DFT results

PBEsol gives B-doped Σ3 (112)[1-10] symmetric tilt grain boundary in bcc W (A = 0.74 nm² per solute) (remark: only its sign in r2SCAN was checked against measurements) a ΔW_sep per solute atom (Rice-Wang), solute at the most stable site of either fracture surface, negative for embrittlement of -1.02 eV.
a collision-limit estimate on ωB97M(2)//PBE0-D3(BJ) with Lindemann falloff gives the gas-phase reaction TaCl5 → TaCl4 + Cl (remark: not checked against measurements) a decadic logarithm of the maximum rate coefficient in s⁻¹ at 300 °C in 100 Pa of N2 of -14.5.
r2SCAN+rVV10 predicts that MeOH adsorbed on a free monolayer of WSe2 (adsorbed as the whole molecule, 0.66 per square nanometre) has a total Bader charge summed over the adsorbate atoms, net of nuclear charge of -0.01 e and an adsorption-induced vacuum level shift of -0.15 eV.
r2SCAN+rVV10 predicts that wurtzite GaN doped with 8.33% Dy on the cation sites (zero stress, one Ga44Dy4N48 special quasirandom structure (SQS)) has a density (ρ) of 6.444 g/cc, an effective polar-mode frequency perpendicular to the c-axis of 536 cm⁻¹ and an effective polar phonon frequency along the c axis of 498 cm⁻¹.
HSE06 predicts that interstitial Pt in 2H-MoS2 [P63/mmc] (with the pure elements as reservoirs) (remark: a lower state may be missing; a hybrid suits this metal reservoir poorly; not checked against measurements) has a formation energy for E_F in the middle of the band gap of 1.63 eV, a lowest-formation-energy charge state at midgap of 0.00 e and a formation energy (charge 0, Fermi level at VBM) of 1.63 eV.
r2SCAN gives a H–B defect pair (H_i–B_Si) in hafnon (HfSiO4) (charge 0, C1 symmetry, local vibrational mode: the 4th highest of 4, shared by the defect's B and H, in a phonon gap) (remark: its lab check passed, but had no case like this) an isotopic shift Δν in the harmonic approximation (¹⁰B relative to ¹¹B at the B atom of the defect) of 15.5 cm⁻¹.
DD-PBE0 on HSE06 geometries predicts that an O–C defect pair (O_N–C_Si) in β-Si3N4 (charge 0, spin 1/2, on the N site with 3 Si at a mean 1.73 Å, about Cs symmetry, nucleus: Si with 4 N at 1.73 to 1.78 Å, 2.9 Å from the atom with the most spin, mean of 2 alike) (remark: the isotropic part lacks core polarization) has a ²⁹Si isotropic hyperfine coupling constant of -43.1 MHz and a b(²⁹Si) (A∥ = a + 2b) of -3.10 MHz.
scalar-relativistic CCSD(T) predicts that a neutral B atom interacting with a neutral Cs atom in vacuum (lowest electronic state obtained, classical binary collision, repulsive part of the potential only, energy in the centre-of-mass frame) (remark: not checked against measurements) has a σ_MT(E = 100 eV) of 3.13 Å² and a σ_MT(E = 300 eV) of 1.66 Å².
r2SCAN predicts that Al [Fm-3m, #225] (shear plane (001), shear direction [110], remaining stresses zero) (remark: this method missed its lab check; in r2SCAN an instability sets in before the peak) has a theoretical shear strength at the first true-stress peak of 6.91 GPa and a τ_ideal/G of 0.143.
HSE06 on r2SCAN geometries gives an excess Cu atom in non-crystalline La2O3 (charge state +2, E_F at midgap, averaged over the lowest-energy site of each cell) (remark: not checked against measurements; a learned potential made the glass; the glass settled further in some cells) a solution energy relative to a free Cu atom of -1.91 eV.
r2SCAN-D4//rev-vdW-DF2 predicts that solid Zr(C12H17)(C7H7) (C12H17 has SMILES C=C[CH-]C1=CCC2CC1C2(C)C, C7H7 has SMILES C1=CC=C[CH-]C=C1) (molecular crystal, space group P212121, 4 formula units per primitive cell, an ordered model of a disordered crystal) (remark: the same calculation in rev-vdW-DF2 missed its lab check on differences between like compounds) has a static energy of sublimation ΔE_sub, phonons and molecular vibrations excluded of 107.9 kJ mol⁻¹, a Δ_subH at 298 K (approximated by static Δ_subE − 2RT) of 102.9 kJ mol⁻¹ and a dispersion component (D4) of the static energy of sublimation of 71.0 kJ mol⁻¹.
r2SCAN+rVV10//rev-vdW-DF2 gives AlH2(N(CH3)3) adsorbed on Al-terminated γ-TiAl(110) (remark: the same calculation in rev-vdW-DF2 missed its lab check; the slab's lower magnetic state isn't used) a ΔE_f [Al(s), CH4(g), NH3(g), H2(g) reference] of 1.10 eV.
r2SCAN + dilute-defect thermodynamics gives interstitial Ni in NiSi2 [Fm-3m] (remark: not checked against measurements; the real crystal may never be dilute in its defects) an effective defect formation energy in the stoichiometric compound at low temperature of 2.87 eV.
DD-PBE0 on r2SCAN geometries gives an extra Ga atom in amorphous AlN (mean over cells' lowest sites) (remark: not checked against measurements; a learned potential made the glass; charge or spin leaves the guest in some cells) a (+/0) defect level above the top of the valence band of 3.14 eV.
r2SCAN predicts that a Ga atom (bonded to 4 O; 3.57 Å from the defect) at an O vacancy (charge +2; the missing O was bonded to 3 In and 1 Ga; nearest metals In at 2.2 Å, Ga at 2.2 Å, In at 2.4 Å, In at 2.9 Å and Zn at 3.5 Å) in amorphous form of InGaZnO4 (remark: such values missed their lab check; a learned potential made the glass) has a NQCC C_Q for Ga-71 of 12.3 MHz and a quadrupolar asymmetry parameter η_Q of 0.67.
r2SCAN on r2SCAN+rVV10 geometries predicts that Sc in place of Al paired with a vacancy of N at the 180° domain wall on (21-30) in wurtzite AlN (an IDB* with a kink every 2½ cells, whose step moves those kinks, charge +1, defect at (0.333, 0.667, 0) and (-0.333, 0.333, 0) of the non-polar parent's cell, one defect per 82 Å² of wall) (remark: not checked against measurements; uncorrected for its images' field, which can attract the wall) has a maximum cumulative energy rise as the domain wall passes the defect, easier direction of 1.390 eV and an overall energy barrier for the domain wall to pass the defect, harder direction of 1.404 eV.
scalar-relativistic CCSD(T) gives a neutral Nb atom interacting with a neutral Os atom in vacuum (lowest electronic state found, relative to the separated-atom limit) (remark: not checked against measurements; lacks spin-orbit coupling, which matters here) an interatomic potential energy U(r) at r = 2 Å of -4.506 eV.
PBEsol on r2SCAN+rVV10 geometries predicts that a free-standing brookite TiO2 nanosheet with (010) faces and 8 cation layers (Miller indices referred to a 9.2 × 5.4 × 5.1 Å cell, clean surface) (remark: not checked against measurements) has a surface energy (mean of both faces) of 0.95 J/m2 and an absolute difference in E_vac between the top and bottom surfaces of 0.01 eV.
PBE0-D3(BJ)//ωB97X-D3(BJ) gives TaO⁺ formation from gas-phase TaOBr (e⁻ + TaOBr → TaO⁺ + Br + 2e⁻) (remark: not checked against measurements; a ground state's spin is unsure) an E_th (thermochemical, 0 K) of 11.70 eV.
r2SCAN gives substitutional Mn on the La site (Mn_La) in hexagonal La2O3 [P-3m1, #164] (net magnetization 2 μB (q = +2), 3 μB (q = +1)) (remark: one charge is never the lowest (negative U); the host also self-traps holes; such barriers missed their lab check, and real ones can be far lower) a classical h⁺ capture barrier (CCD curve crossing, q_initial = +1) of 0.00 eV and a Marcus barrier for valence-band hole capture by the +1 charge state of 0.00 eV.
transition-state theory on r2SCAN-D4//PBE0-D3(BJ) gives the gas-phase reaction SiH3(NEt2) + HF → SiH3F + HNEt2 (remark: not checked against measurements; the barrier from the reactants' complex may be much higher) a log10 of the pseudo-first-order rate coefficient (s⁻¹) at 200 °C under 100 Pa of the co-reactant of 2.3, a log10 of the pseudo-first-order rate coefficient (s⁻¹) at 300 °C under 100 Pa of the co-reactant of 2.2 and a log10 of the pseudo-first-order rate coefficient (s⁻¹) at 400 °C under 100 Pa of the co-reactant of 2.2.
TASK on r2SCAN geometries predicts that InGaZnO4 (R3m) with Al on 25% of the Zn sites (3.1×10²¹ cm⁻³) (crystal with Ga and Zn in separate layers, periodic array of neutral dopants, at the undoped r2SCAN lattice, no spin-orbit coupling) (remark: not checked against measurements) has a number of delocalised electrons contributed per dopant of 1.
rev-vdW-DF2//r2SCAN+rVV10 predicts that the ligand transfer O* + CCl4 → O-CCl3* + Cl*, which hands Cl to a top Ga atom (originally bonded to 3 O) on clean (010)-oriented β-Ga2O3 slab (simulation cell with a 1.37 nm² cross-section parallel to the surface) (remark: not checked against measurements; its electronic state is in doubt; the path was followed in a higher electronic state; the surface is metastable, as it has a lower form) has an energy barrier from the adsorbed state of 0.39 eV, a TS energy relative to separated reactants of -0.32 eV, an E_a,rev of 2.39 eV and an overall barrier (largest rise from any state to a later one) of 0.39 eV.
scalar-relativistic r2SCAN gives a neutral Sc atom interacting with a neutral Sb atom in vacuum (lowest electronic state identified) an E(next) − E(lowest) for the electron configurations found at R = 0.3 Å of 0.66 eV, an E(next) − E(lowest) for the electron configurations found at R = 0.35 Å of 0.38 eV, an E(next) − E(lowest) for the electron configurations found at R = 0.4 Å of 0.43 eV, an E(next) − E(lowest) for the electron configurations found at R = 0.45 Å of 0.72 eV, an E(next) − E(lowest) for the electron configurations found at R = 0.5 Å of 0.43 eV and an E(next) − E(lowest) for the electron configurations found at R = 0.9 Å of 0.02 eV.